Compound, Space group, Functional, Remark, Result
strontium zirconium oxide (Sr4Zr4O11), "Amm2, no. 38", v2-sregTM, doubtful: the gap is so narrow that the bands may be inverted, hole mass (harmonic mean over directions) 0.958 m_e
rubidium titanium tungsten nitride (Rb2TiWN4), "I-4, no. 82", MACE-MPA-0 (machine-learned potential), doubtful: the cell is unstable against strain in DFT, shear modulus (Hill average) 9.19 GPa; Young's modulus (Hill average) 26.13 GPa; elastic constant C11 94.76 GPa; elastic constant C12 23.47 GPa; elastic constant C13 48.40 GPa; elastic constant C33 68.93 GPa